Q: What does r2SCAN+rVV10 shifted to the HSE06 gap give for potassium dichloroargentate(I) (space group P2$_1$/c)?
A: The principal refractive index at 589 nm (44° from a) is 1.77, the refractive index n$_b$ at 589 nm is 1.82 and the refractive index at 589 nm at 30° to the c axis is 1.83.